Calculated properties

[RPBE//r²SCAN+rVV10] hydroxylated (101) surface of α-cristobalite SiO2, 4.9 OH nm⁻², all single silanols, reaction O-Sn(NMe2)3* + NH3 → O-Sn(NH2)(NMe2)2* + HNMe2 (co-reactant's ligand exchange; following O-H* + Sn(NMe2)4 → O-Sn(NMe2)3* + HNMe2; the grafted Sn is bonded to one O of the surface), 1.63 nm² surface cell (remark: r2SCAN+rVV10 missed its lab check on barriers): activation barrier from the adsorbed state = 0.80 eV, ETS − E(separated reactants) = 0.46 eV, reverse reaction barrier relative to the adsorbed product state = 0.50 eV, overall reaction barrier, maximum energy rise from any state to a subsequent state, including product desorption = 0.80 eV
[HSE06-D3(BJ)//r²SCAN+rVV10] otherwise H-covered Si(111), reaction AsH3(g) → AsH2* + H* (dissociative adsorption) at two neighbouring top atoms (bare Si and bare Si), 1.15 nm² cell (remark: r2SCAN+rVV10 missed its lab check on barriers; a barrierless path may exist): activation barrier from the adsorbed state = 0.01 eV, ETS − E(separated reactants) = -0.95 eV, Ea,rev = 1.94 eV